First-principles data

The (112) face of ScPt6Sb (space group No. 123) was studied in r2SCAN+rVV10, where its vacuum work function equals 5.04 eV.